1. the gas-phase dissociation RuCl3Br⁻ → RuCl3 + Br⁻: ωB97M-V//ωB97X-D3(BJ) (remark: not checked against measurements) dissociation energy at 0 K 2.79 eV
2. gaseous iPr-amd⁻, singlet, anion of: the neutral radical of the N,N'-diisopropylacetamidinato ligand: ωB97X-D3(BJ) vibrational zero-point energy 6.564 eV
3. SiO2 layer on the (001) surface of silicon, O atom (bonded to 2 Si at 1.58 to 1.81 Å with an angle of 139°; 0.0 Å from the defect's centre; 4.0 Å into the amorphous SiO2 from the interface) at an O dangling bond (backed by one Si) (charge -1; 4.0 Å into the amorphous SiO2 from the interface) in a stack: PBEsol ΔSCF on HSE06 geometries (remark: atoms' shifts narrowly missed their lab check; one small model of the interface) O 1s CLS vs. the same atom with the defect absent -2.30 eV, O 1s chemical shift due to initial-state effects, relative to the same atom in the defect-free system -1.67 eV, final-state term of ΔE_B(O 1s) relative to the same atom in the defect-free model -0.63 eV
4. uncovered Mo(110) compared with a NH2/NH3 (3:1)-terminated AlN(0001) surface, one group per top Al atom, initial uptake of tricarbonyl(cycloheptatriene)molybdenum with no inhibitor, partial pressure of the precursor: 10 Pa: transition-state theory on r2SCAN+rVV10 (no better than guessing on published processes) (remark: this method missed its lab check on sticking probabilities; first steps on ideal surfaces, not a film's selectivity; this approach missed its lab check on selectivity; uptake on Mo(110) may be too high) log10 of the uptake rate ratio of Mo(110) to AlN at 150 °C 18.3, log10 of the uptake rate ratio of Mo(110) to AlN at 250 °C 15.8, log10 of the uptake rate ratio of Mo(110) to AlN at 350 °C 14.0
5. hexagonal La2O3, H–O defect pair (H_{i}–O_{i}), charge 0, spin 1/2, about Cs symmetry, nucleus: La with 7 O at 2.32 to 2.68 Å, 2.32 Å from the atom with the most spin: r2SCAN on HSE06 geometries (remark: this charge is never the stable one) site spin magnetisation (Voronoi-cell integration) 0.028 electrons
6. amorphous Ga-Zn-O with Ga:Zn = 1:2, Zn atom (neighbours O at 1.92, 1.97 and 1.98 Å; nearest metal Ga at 2.86 Å; 1.73 Å from the defect) at an O vacancy (charge +1; the missing O was bonded to 2 Ga and 2 Zn; nearest metals Zn at 1.7 Å, Ga at 1.8 Å, Ga at 2.2 Å, Zn at 2.9 Å and Ga at 3.6 Å): DFT (r2SCAN) (remark: a learned potential made the glass; this form is never the stable one in HSE06) site-projected s spin magnetisation (PAW sphere) 0.025 electrons, p-electron spin moment of the atom within its PAW sphere 0.033 electrons, d spin density integrated over the atom's PAW sphere 0.018 electrons
7. clean Cu(111) surface, (dimethylamino)dimethyl(octyl)silane adsorbed, supercell area of 1.48 nm²: r2SCAN+rVV10 (remark: crowded by its periodic images) minimum N(molecule)–Cu(surface) distance 2.31 Å, maximum relative elongation of the molecule's Si–N bonds on adsorption 4 %, net Bader charge on the adsorbed molecule -0.07 e
8. amorphous In-Ga-Zn-O (In:Ga:Zn = 2:1:3), O atom (bonded to 3 In and 1 Zn; 2.76 Å from the defect) at an O vacancy holding one H (charge +1; as H on metal; the missing O was bonded to 2 In and 1 Zn; nearest metals Zn at 1.8 Å, In at 2.0 Å, In at 2.3 Å, In at 3.3 Å and Zn at 3.5 Å): LAK on r2SCAN geometries (remark: such values missed their lab check; a learned potential made the glass; the sign means little, as η is near 1) oxygen-17 quadrupolar coupling C_Q -0.73 MHz
9. L10 PdZn: RPBE + Boltzmann transport with electron-phonon scattering (remark: the same calculation in r2SCAN missed its lab check) electrical resistivity due to phonon scattering at 295 K, current along a 5.50 uOhm cm, phonon-limited electrical resistivity along c at 295 K 2.79 uOhm cm, phonon-limited ρ (295 K, from direction-averaged σ) 4.16 uOhm cm, electron mean free path at 295 K, ρλ/ρ_ph 27.7 nm
10. the reaction CH3C(CH2)N* → CH3CN* + CH2* on Si-terminated CoSi2(111): rev-vdW-DF2 (remark: not checked against measurements) energy change of the surface reaction, each species adsorbed on its own 0.79 eV
11. free-standing (101) slab of polar orthorhombic (Pca21) Hf0.5Zr0.5O2 with 8 cation layers, polarization along c, alternating Hf and Zr planes, 1 Cl⁻ adsorbed on the positive surface and as many H⁺ on the negative surface per 37 Å² cell: r2SCAN+rVV10 (remark: not checked against measurements) mean bond length of Cl bound to 1 cation (at the polarization's positive face) 2.41 Å, mean Bader charge of Cl bound to 1 cation (at the polarization's positive face) -0.70 e, ⟨d_M–O⟩ for μ_3-O at the positive polar surface 2.16 Å, mean QTAIM charge of O with 3 nearest-neighbour cations at the polarisation's positive face -1.30 e
12. gaseous W(CO)2⁻, doublet, anion of: dicarbonyltungsten: B2GP-PLYP-D3(BJ)//ωB97X-D3(BJ) electronic energy of the quartet relative to the doublet 0.29 eV